Calculated properties

adsorbate-free Mo(110), surface Mo atom (bonded to H and 10 Mo, and to C of the adsorbate; level with the adsorbate-free surface's top heavy atom; one of 2 alike) beside intact adsorbed RuCp2, adsorbed at a surface density of 0.89 × 10¹⁴ per cm² by PBEsol ΔSCF on r2SCAN+rVV10 geometries (remark: its lab check passed, but had no case like this; partly dissociated, with a bond stretched by over 18%) => core-level Mo 3d5/2 binding energy (from the Fermi level, calibrated to one measured line) 227.68 eV, core-level Mo 3d5/2 binding-energy shift (relative to the substrate's own line) -0.22 eV
bare (110) face of RuAl, surface Ru atom (bonded to 6 Al and 4 Ru, and to O of the adsorbate; 0.1 Å above the adsorbate-free surface's top heavy atom) beside intact adsorbed N2O, adsorbed at a surface density of 1.00 × 10¹⁴ per cm² by r2SCAN ΔSCF on r2SCAN+rVV10 geometries (remark: its lab check passed, but had no case like this; at best metastable, as a reacted form is lower) => core-level Ru 3d5/2 binding-energy shift (relative to the substrate's own line) 0.39 eV, initial-state part of the Ru 3d5/2 shift (relative to the substrate's own line) 0.50 eV, final-state (screening) part of the Ru 3d5/2 shift (relative to the substrate's own line) -0.11 eV
HF-modified H:Si0.5Ge0.5(100)-(2×1) (3.3 added HF/nm², originally one H per dimer atom), recoil ejection of GeH2 from the surface, outward momentum normal to the surface imparted to the entire GeH2 moiety, attached via 2 Ge–Si bonds with its Ge lying 3.16 Å beneath the topmost atom, 1.22 nm² simulation cell, 0 K by PBEsol on r2SCAN geometries (remark: not checked against measurements) => frozen-atom removal energy (to take neutral GeH2 far away with every atom frozen) 4.58 eV
loss of one O atom from adsorbed HCO to the Co/Si-terminated CoSi2(110) surface, leaving CH* and O* by RPBE//rev-vdW-DF2 (remark: not checked against measurements) => reaction energy (each species adsorbed separately) -1.47 eV
monoclinic (P21/c) Hf0.5Zr0.5O2 with Sc on 6.25% of the cation sites and compensating vacancies on 1.56% of the O sites, clamped to the polar phase's (001) plane at 0% biaxial strain, in its own lowest orientation, one quasi-random Hf15Zr15Sc2O63 cell by r2SCAN+rVV10 => density 7.759 g/cm³, effective polar phonon frequency 350 cm-1
wurtzite AlN with Sc on 8.33% of the cation sites, (0001) film at +3% biaxial strain, one quasi-random Al44Sc4N48 cell, lowest unconstrained path found for polarization reversal in 48 formula units by r2SCAN+rVV10 (remark: not checked against measurements) => switching barrier 70.5 meV per formula unit
CHCH2CHC on the (211) surface of iridium by rev-vdW-DF2 (remark: this method missed its lab check) => formation energy (against CH4(g) and H2(g)) 3.10 eV
rock salt Al0.83Sc0.17N with Gd on 16.7% of the cation sites, stress-free, one quasi-random Al32Sc8Gd8N48 cell by LDA (remark: the same calculation in r2SCAN+rVV10 missed its lab check) => energy relative to the wurtzite phase 160.3 meV per formula unit
cubic AlRh (Pm-3m), interstitial Cl diffusion by r2SCAN+rVV10 on rescaled r2SCAN geometries (remark: not checked against measurements; the small cell strains the interstitial, raising its energy; the small cell strains the saddle, raising its energy) => migration barrier for diffusion in three dimensions (without zero-point energy) 0.40 eV, migration barrier for diffusion in three dimensions (with zero-point energy from r2SCAN) 0.39 eV
BHOC(CH3)(CHC(CH3)(O)) adsorbed on the Co(0001) surface by rev-vdW-DF2 => longest O-C bond length within the adsorbate 1.43 Å, longest C-C bond length within the adsorbate 1.51 Å
non-crystalline Al2O3 with 7.2 surface OH groups per square nanometer, reaction O-H* + MoCp2H2 → O-MoH2(C5H5)* + CpH (MoCp2H2 = bis(cyclopentadienyl)dihydridomolybdenum) at a full inhibitor layer of (dimethylamino)trimethylsilane (bound by SiMe3(NMe2) + H* → SiC3H9* + C2H7N; 2.7 per nm²), supercell area of 1.11 nm² by HSE06-D3(BJ)//r2SCAN+rVV10 (remark: not checked against measurements; from a constrained structure, not a true saddle; one patch of a glass that a learned potential made; the slab has a lower form) => transition-state energy (relative to the separated reactants) 4.08 eV, activation barrier (from the adsorbed state) 4.82 eV, shift of the transition-state energy by the inhibitor (inhibited less uninhibited surface, each at its best site) 3.43 eV
Si(111) with one F on each top Si atom, etch step (*Si)3SiF + Cl(g) → (*Si)2SiClF + *Si• (Cl• breaking the Si-Si back bond), cell area 1.15 nm² by r2SCAN+rVV10 (remark: without the halogen atom's spin-orbit coupling) => zero-point correction to the reaction energy (from the separated reactants to the product) 0.02 eV
gas-phase reaction Ru(C2H5)Cp(CO)2 + Si(OH)(CH3)(OSiH3)2 → Ru(OSi(CH3)(OSiH3)2)Cp(CO)2 + C2H6, second reactant: a molecular model of a silanol beside a methyl; surface modeled: a low-k organosilicate by transition-state theory with Eckart tunneling on ωB97M-V//ωB97X-D3(BJ) (remark: not checked against measurements) => log10 of the rate constant in cm³ molecule⁻¹ s⁻¹ (100 °C, high-pressure limit) -49.1, log10 of the rate constant in cm³ molecule⁻¹ s⁻¹ (200 °C, high-pressure limit) -42.4, log10 of the rate constant in cm³ molecule⁻¹ s⁻¹ (300 °C, high-pressure limit) -38.0, log10 of the rate constant in cm³ molecule⁻¹ s⁻¹ (400 °C, high-pressure limit) -34.9
free-standing HfO2 slab (parent phase: polar orthorhombic Pca21, orientation: (111), cation layers: 5), polar axis along c, 1 HF adsorbed on each surface per 45 Å² cell by r2SCAN+rVV10 (remark: not checked against measurements) => mean bond length of OH bound to 2 cations (at the polarization's positive face) 2.17 Å, mean Bader charge of OH bound to 2 cations (at the polarization's positive face) -0.69 e
Mo in place of one Si atom in the top plane of the Ni/Si-terminated NiSi(111) surface, axes b < a < c by rev-vdW-DF2 (remark: run without spin, though it may be magnetic; a whole plane shifted sideways, so it may depend on the slab's size; metastable, as a structure with a displaced host atom lies lower) => height of Mo above the clean surface's top atoms -0.15 Å, displacement of Mo from the lattice site 0.60 Å, distance from Mo to the nearest Ni 2.37 Å, distance from Mo to the nearest Si 2.50 Å, Bader charge of Mo 0.45 e, largest displacement of a host atom 1.00 Å
a-InGaZnO4 (low density, 4.75 g/cc), O atom (bonded to 1 In and 2 Ga; 3.07 Å from the defect) at interstitial H (charge +1; as a hydroxyl; nearest metals Ga at 2.4 Å, In at 2.7 Å, Ga at 3.3 Å, Zn at 3.5 Å and Ga at 3.7 Å) by r²SCAN (remark: such values missed their lab check; a learned potential made the glass) => quadrupole coupling C_Q of ¹⁷O 5.07 MHz, field-gradient asymmetry η 0.19
the gas-phase dissociation SiCl2(SH) → SiCl(SH) + Cl by CCSD(T)//ωB97X-D3(BJ) (remark: not checked against measurements) => bond dissociation energy at 0 K 2.75 eV
the aqueous reaction SiF3(OSiH3) + H3PO4 → SiF3(OP(O)(OH)2) + SiH3(OH), undissociated molecules at 1 mol/L in pure water, no explicit solvent by r2SCAN-D4/SMD//B3LYP-D4 (remark: checked against only a few measurements) => Gibbs energy of reaction at 25 °C 24.9 kJ/mol
bare Cu(111), reaction HfCpCl3 → HfCl3* + C5H5* (HfCpCl3 = trichloro(cyclopentadienyl)hafnium), 0.88 nm² cell, gas at 10 Pa by transition-state theory on optB88-vdW//r2SCAN+rVV10 (remark: r2SCAN+rVV10 missed its lab check on sticking probabilities; the product can fall back, so it assumes a further step that takes 1 s; with estimated vibrations) => log10 of the net rate per site in s⁻¹, ignoring competing reactions (150 °C) -7.1, log10 of the net rate per site in s⁻¹, ignoring competing reactions (250 °C) -8.4, log10 of the net rate per site in s⁻¹, ignoring competing reactions (350 °C) -9.2, log10 of the net rate per site in s⁻¹, ignoring competing reactions (450 °C) -9.8
single gas-phase pair of neutral Sr atoms, lowest-energy spin-unrestricted solution found by scalar-relativistic Hartree-Fock (remark: unlike r2SCAN's) => net number of unpaired spins (1.2 Å apart) 6, net number of unpaired spins (1.3 Å apart) 2, net number of unpaired spins (1.4 Å apart) 2, net number of unpaired spins (2.6 Å apart) 0.00, net number of unpaired spins (2.8 Å apart) 0.00
α-quartz SiO2 (P3221), Zr on Si's site next to a vacancy of O, charge +1, spin 1/2, about C1 symmetry by DD-PBE0 on HSE06 geometries (remark: this charge is never the stable one) => net spin on all the O atoms 0.25 electrons, net spin on all the Si atoms 0.47 electrons, net spin on all the Zr atoms 0.28 electrons
β-Si3N4(10-10) with a mixed termination of 4.5 NH2 nm⁻² and 4.5 NH nm⁻², etch step (*N)3Si(NH2) + HF(g) → (*N)3SiF + NH3(g) (HF replacing NH2), in-plane cell area of 1.32 nm² by HSE06-D3(BJ)//r2SCAN+rVV10 (remark: r2SCAN+rVV10 missed its lab check on barriers; a higher saddle may lie on the way; the saddle covers only a later part of the step) => activation barrier (from the adsorbed state) 1.18 eV, transition-state energy (relative to the separated reactants) 0.38 eV
a-Ga-Zn-O (cation ratio Ga:Zn = 1:5), O atom (bonded to 1 Ga and 2 Zn; 2.85 Å from the defect) at interstitial H (charge +1; as a hydroxyl; nearest metals Zn at 2.4 Å, Zn at 2.5 Å, Zn at 2.5 Å, Zn at 2.6 Å and Zn at 2.6 Å) by LAK on r2SCAN geometries (remark: such values missed their lab check; a learned potential made the glass) => quadrupole coupling C_Q of ¹⁷O 4.20 MHz
one Ru atom adsorbed on the Ta(110) slab with an applied equibiaxial tensile strain of 3% by r2SCAN+rVV10 (remark: this method missed its lab check on metal adatoms) => adsorption energy from the free atom (negative if bound) -6.898 eV